Simulation summary

| Crystal | Case | Theory | Remark | net number of Mo atoms deposited per unit area per cycle at 100 °C [atoms/nm²] | net number of Mo atoms deposited per unit area per cycle at 200 °C [atoms/nm²] | net number of Mo atoms deposited per unit area per cycle at 300 °C [atoms/nm²] |
|---|---|---|---|---|---|---|
| thermal ALD of Mo on Mo(111) from Mo((CH3)3CN)2(N(CH3)2)2, then O2, then H2 | doses: 10 Pa for 2 s then 100 Pa for 10 s then 100 Pa for 10 s, with 5 s purges | a mean-field microkinetic model on rev-vdW-DF2 (worse than guessing on published processes) | this model missed its lab check; the model has no sink for the precursor's carbon, so any that stays limits growth; saturation is unsure, as dense layers rebuild the surface; no growth of Mo, with solid MoO2 favoured; that may be false, as this functional puts deposition too far uphill | 0.00 | 0.00 | 0.00 |